We ran WC on WO2 [Fm-3m] and found that its formation energy per atom is -1.50 eV per atom. As measured, WO2 (monoclinic, P21/c) has a formation enthalpy of -2.037 eV/atom (298 K). When Fe2PtCu8 [C2/m] is calculated with PET-OMat-S (machine-learned potential), the formation energy per atom is 0.03 eV per atom. We ran AM05 on LaRuAl [C2/m] (remark: doubtful: it includes the strain energy of another functional's geometry) and found that its formation energy per atom is -0.34 eV per atom. We ran DFT (LDA) on KAuSe2O8 [P-1] (remark: doubtful: it includes the strain energy of another functional's geometry) and found that its formation energy per atom is -0.59 eV per atom. We ran rVV10 on NbIr [Pmma] and found that its formation energy per atom is -0.51 eV per atom. When FeAg8 [I4/mmm] is calculated with DFT (r2SCAN), the formation energy per atom is 0.15 eV per atom. When CeReIn5 [P4/mmm] is calculated with DFT (r2SCAN), the formation energy per atom is -0.19 eV per atom. When Li4H16Sb3PC4O12 [P1] is calculated with r2SCAN+rVV10 (remark: doubtful: it includes the strain energy of another functional's geometry), the formation energy per atom is -1.02 eV per atom. When Mn2ZnC [R-3m] is calculated with mBEEF (remark: doubtful: it includes the strain energy of another functional's geometry), the formation energy per atom is -0.02 eV per atom. When MgZn5 [P-62m] is calculated with RPA@r2SCAN, the formation energy per atom is -0.01 eV per atom. We ran MS2 on Ir3Sn7 [Im-3m] (remark: doubtful: it includes the strain energy of another functional's geometry) and found that its formation energy per atom is -0.34 eV per atom. We ran r2SCAN+D3(BJ) on HfZrVSe6 [R3] and found that its formation energy per atom is -1.28 eV per atom.